Calculated properties

Formula, Space group, Theory, Result
cubic CsK4Ag3F12, #204, HSE06 hybrid DFT, calculated spin-resolved band gap (one channel) 4.27 eV
W2O2(PO4)(P2O7), P-1, r²SCAN+U, electron effective mass along [100] 2.3 m₀; electron effective mass in a direction tilted 5 degrees from the c axis 25 m₀
hexagonal LiSr2CuAs2, #187, r2SCAN meta-GGA, Sr quadrupolar coupling constant CQ (absolute value) 13.1 MHz; highest nuclear quadrupole resonance frequency of strontium 2.19 MHz; Vzz(Cu) 9.08 ×10²¹ V/m²; Cu quadrupolar asymmetry parameter ηQ 0.00; Cu quadrupolar coupling constant CQ (absolute value) 48.3 MHz; highest nuclear quadrupole resonance frequency of copper 24.1 MHz
orthorhombic CoNiSi, #62, r2SCAN meta-GGA, minimum Ni–Si interatomic distance 2.29 Å; minimum Co–Si interatomic distance 2.32 Å
Ti3Co2Ga3, P-62m, r2SCAN meta-GGA, volume per atom 14.2 Å³ per atom
tetragonal YRh2GaGe, #107, r2SCAN meta-GGA, unscreened Drude plasma frequency ħω_p 4.86 eV; minimum unscreened ħω_p over polarizations 4.05 eV; lowest plasmon energy ħω_pl 14.92 eV; Q_LSP (−ε′/ε″) at 633 nm 0.19; αs (opaque sample) 43 %; T_lum (film thickness 10 nm) 32 %
orthorhombic SrMg2Au3, #63, r2SCAN meta-GGA, ρλ along the worst axis 19.9 ×10⁻¹⁶ Ω m²
hexagonal Mg5In, #189, r2SCAN meta-GGA, real permittivity ε′ at 633 nm -34; imaginary dielectric function ε2(633 nm) 13
trigonal LiSrScF6, #163, r2SCAN meta-GGA, electron effective mass m* 44.00 m₀
monoclinic K3Pr2AcO6, #12, r2SCAN meta-GGA, electron effective mass me* at 16° from the (001) normal 0.67 m₀; effective mass of electrons along the crystallographic b axis 0.76 m₀; electron mass 16° off the a-axis 0.81 m₀
Y4PtCu3, Pmm2, r2SCAN meta-GGA, width of the energy range where the principal components of Re ε differ in sign 0.00 eV; average interband contribution to Im(ε) in the 800–2500 nm range 41
monoclinic Sr2CeRhO6, #14, r2SCAN meta-GGA, mean Sr Bader volume 16.6 Å³; mean Ce Bader volume 15.0 Å³; mean Rh Bader volume 10.8 Å³; mean O Bader volume 13.5 Å³